Simulation summary

compound	space group	method	remark	ΔE_mix vs. C2/m Y5Ga4 and C2/m Y5Ge4 [meV per atom]
Y5Ga2Ge2	Cm	N12	doubtful: it includes the strain energy of another functional's geometry	-22.19